Calculated properties

formula; system; functional; remark; E_B(O 1s) (adsorbate-free surface E_vac = 0, calibrated to one experimental line) [eV]; binding energy offset of the oxygen 1s photoemission peak from the substrate's own peak [eV]; initial-state contribution to the substrate-referenced oxygen 1s binding-energy shift [eV]; core-hole screening contribution to the O 1s BE shift relative to the substrate signal [eV]
clean monoclinic HfO2(001) surface; "surface O atom (bonded to Hf, and to Si of the adsorbate; 0.8 Å above the adsorbate-free surface's top heavy atom) beside reacted Si2Cl6 (split into Cl4Si2 (on O) and 2 × Cl (on Hf)), 0.95 nm⁻² coverage"; r2SCAN ΔSCF on r2SCAN+rVV10 geometries; "its lab check passed, but had no case like this; the surface is metastable, as it has a lower form; other products may be lower"; 536.14; 0.10; -0.46; 0.56